| Formula | System | Functional | ²⁷Al quadrupolar coupling constant [MHz] | Voronoi atomic spin population ρ [electrons] |
|---|---|---|---|---|
| wurtzite AlN | osmium-on-aluminum substitution, charge +3, spin 1, about C3v symmetry, nucleus: Al with 4 N at 1.86 to 2.01 Å, 3.23 Å from the atom with the most spin, mean of 3 alike | r2SCAN on HSE06 geometries | 11.1 | 0.013 |
| α-Al₂O₃ | pair made of a calcium-on-aluminum substitution and a magnesium-on-aluminum substitution, charge -1, spin 1/2, about C1 symmetry, nucleus: Al with 6 O at 1.85 to 1.98 Å, 2.8 Å from the atom with the most spin | r2SCAN on HSE06 geometries | -2.14 | -0.004 |